DFT (LDA) predicts that the yttrium aluminum germanide YAlGe (I4/mmm) has a D(E) averaged from about 0.4 eV below to about 0.4 eV above EF of 0.441 states/eV per atom.

OFR2 gives Ta at the Sc position (Ta_Sc) (4-fold site) in Sc5Si2Sb (Fmmm) (1/20 substitution) a D(E) averaged from about 0.4 eV below to about 0.4 eV above EF of 1.129 states/eV per atom.

DFT (PBEsol) gives Nb at a substitutional site (Nb_Sn) in α-Sn (12.5% Nb substitution) a D(E) averaged from about 0.4 eV below to about 0.4 eV above EF of 0.584 states/eV per atom.

DFT (PBEsol) gives a neutral missing Li atom (v_Li) in lithium copper manganese sulfide LiCu3MnS4 (P-43m) (simulation box of 36 atoms) a D(E) averaged from about 0.4 eV below to about 0.4 eV above EF of 0.420 states/eV per atom, an electron spin polarization in an energy window around EF of 95.36 %, a total spin moment ms of the cell of 11 μ_B and a maximum site-projected spin moment of 2.589 μ_B.

r²SCAN+rVV10 predicts that N at the S position (N_S) in 1T-NbS2 (1/18 substitution) has a D(E) averaged from about 0.4 eV below to about 0.4 eV above EF of 0.422 states/eV per atom.

AM05 predicts that Sn2Si4C3Ge3 (Pm) (remark: doubtful) has a D(E) averaged from about 0.4 eV below to about 0.4 eV above EF of 0.238 states/eV per atom.

SOGGA predicts that the tantalum silver fluoride Ta2AgF12 (P-1) has a D(E) averaged from about 0.4 eV below to about 0.4 eV above EF of 0.215 states/eV per atom.

N12 gives In at the Au position (In_Au) (12-fold site) in Au5SiSb (P4/mmm) (1/20 substitution) a D(E) averaged from about 0.4 eV below to about 0.4 eV above EF of 0.276 states/eV per atom.

WC predicts that Al4Ni2CoFeIr4Zr4 (I-42m) has a D(E) averaged from about 0.4 eV below to about 0.4 eV above EF of 0.516 states/eV per atom, an electron spin polarization in an energy window around EF of 20.33 % and a maximum site-projected spin moment of 0.995 μ_B.

DFT (PBEsol) predicts that the neutral N interstitial (N_i) in Ru-Co-Ni-Al compound Ru3CoNiAl5 (P4mm) (simulation box of 40 atoms) has a D(E) averaged from about 0.4 eV below to about 0.4 eV above EF of 0.489 states/eV per atom.

r²SCAN+rVV10 gives Co at the Ni position (Co_Ni) in Zr-Ni-Cu-Zn compound ZrNiCuZn (F-43m) (1/8 substitution) a D(E) averaged from about 0.4 eV below to about 0.4 eV above EF of 0.628 states/eV per atom, an electron spin polarization in an energy window around EF of 1.65 %, a total spin moment ms of the cell of 0.691 μ_B and a maximum site-projected spin moment of 1.603 μ_B.

MGGAC predicts that a neutral P-on-vanadium antisite defect (P_V) (14-fold site) in V5B2P (I4/mcm) (simulation box of 32 atoms) has a D(E) averaged from about 0.4 eV below to about 0.4 eV above EF of 0.437 states/eV per atom.

DFT (r2SCAN) predicts that a neutral missing Cl atom (v_Cl) in cesium thallium manganese chloride Cs2TlMnCl6 (Fm-3m) (simulation box of 40 atoms) has a D(E) averaged from about 0.4 eV below to about 0.4 eV above EF of 0.135 states/eV per atom, an electron spin polarization in an energy window around EF of 96.27 %, a total spin moment ms of the cell of 17 μ_B and a maximum site-projected spin moment of 4.243 μ_B.

optB86b-vdW predicts that the neutral H interstitial (H_i) in titanium germanide Ti2Ge (P4/nmm) (simulation box of 24 atoms) has a D(E) averaged from about 0.4 eV below to about 0.4 eV above EF of 0.866 states/eV per atom.

DFT (LDA) gives vanadium at the Ir position in calcium iridium oxide CaIrO3 (P6322) (1/6 substitution) a D(E) averaged from about 0.4 eV below to about 0.4 eV above EF of 0.402 states/eV per atom.

r²SCAN+rVV10 gives a neutral Pd-on-Ti antisite defect (Pd_Ti) in Sc-Ti-Pd compound ScTiPd6 (P4/mmm) (simulation box of 32 atoms) (remark: doubtful) a D(E) averaged from about 0.4 eV below to about 0.4 eV above EF of 0.724 states/eV per atom.

DFT (PBEsol) gives a neutral missing C atom (Va_C) (site 1 of 3) in monoclinic V6C5 (C2/m) (simulation box of 33 atoms) a D(E) averaged from about 0.4 eV below to about 0.4 eV above EF of 0.500 states/eV per atom.

r²SCAN+rVV10 predicts that PdNi2Sn4 (R-3m) has a D(E) averaged from about 0.4 eV below to about 0.4 eV above EF of 0.342 states/eV per atom.

DFT (r2SCAN) gives a neutral missing Y atom (v_Y) in Y-Rh-Pt compound YRhPt2 (P4/mmm) (simulation box of 32 atoms) a D(E) averaged from about 0.4 eV below to about 0.4 eV above EF of 0.880 states/eV per atom.

r²SCAN+rVV10 predicts that Co at the Nb position (Co_Nb) (4-fold site) in γ-Nb4N3 (12.5% Co substitution) has a D(E) averaged from about 0.4 eV below to about 0.4 eV above EF of 0.423 states/eV per atom, an electron spin polarization in an energy window around EF of -3.56 %, a total spin moment ms of the cell of 1.743 μ_B and a maximum site-projected spin moment of 1.706 μ_B.

LDA (VWN) predicts that Zr at the Co position (Zr_Co) in Heusler FeCo2Si (1/16 substitution) has a D(E) averaged from about 0.4 eV below to about 0.4 eV above EF of 1.139 states/eV per atom, an electron spin polarization in an energy window around EF of -61.60 %, a total spin moment ms of the cell of 36.46 μ_B and a maximum site-projected spin moment of 2.635 μ_B.

DFT (PBEsol) predicts that In at the Sb position (In_Sb) in zirconium copper antimonide Zr6CuSb2 (P-62m) (16.7% In substitution) has a D(E) averaged from about 0.4 eV below to about 0.4 eV above EF of 0.932 states/eV per atom.

TM predicts that Pt3TeSe4S (Cm) has a D(E) averaged from about 0.4 eV below to about 0.4 eV above EF of 0.228 states/eV per atom.

HISS predicts that As substituting for Se (next to 3 W) in W3ReSe4Te4 (Imm2) (25% As) has a D(E) averaged from about 0.4 eV below to about 0.4 eV above EF of 0.303 states/eV per atom.

DFT (r2SCAN) predicts that the Ti-W-Co-Ni compound Ti6W3Co2Ni (Cmmm) (remark: doubtful: the cells may be in different spin or electronic states, so their differences needn't come from the stated change) has a D(E) averaged from about 0.4 eV below to about 0.4 eV above EF of 0.855 states/eV per atom, a polycrystalline shear modulus in the Voigt-Reuss-Hill approximation of 62.49 GPa and a Young's modulus (Voigt–Reuss–Hill average) of 168.9 GPa.

hybrid DFT (HSE06) predicts that Hf at the Ca position (Hf_Ca) in calcium palladium silicide Ca2Pd2Si (Fdd2) (1/12 substitution) has a D(E) averaged from about 0.4 eV below to about 0.4 eV above EF of 0.380 states/eV per atom.

hybrid DFT (HSE06) predicts that BiSc4TeS2 (Pmmm) has a D(E) averaged from about 0.4 eV below to about 0.4 eV above EF of 0.462 states/eV per atom.

hybrid DFT (HSE06) gives Mo2VSe6 (Cm) a D(E) averaged from about 0.4 eV below to about 0.4 eV above EF of 0.062 states/eV per atom, an electron spin polarization in an energy window around EF of -48.58 % and a maximum site-projected spin moment of 1.161 μ_B.

hybrid DFT (HSE06) gives CaNi4B (P6/mmm) a D(E) averaged from about 0.4 eV below to about 0.4 eV above EF of 0.428 states/eV per atom.

r²SCAN+SOC gives a neutral Sb-on-Pd antisite defect (Sb_Pd) (site 2 of 3) in palladium copper antimonide Pd5Cu2Sb (Fmmm) (simulation box of 32 atoms) a D(E) averaged from about 0.4 eV below to about 0.4 eV above EF of 0.433 states/eV per atom.

DFT (LDA) gives the vanadium molybdenum tantalum sulfide VMo2TaS8 (Pmm2) a D(E) averaged from about 0.4 eV below to about 0.4 eV above EF of 0.535 states/eV per atom.

r²SCAN+SOC predicts that a neutral missing Mo atom (v_Mo) (site 3 of 8) in molybdenum phosphide Mo8P5 (Pm) (simulation box of 26 atoms) has a D(E) averaged from about 0.4 eV below to about 0.4 eV above EF of 0.587 states/eV per atom.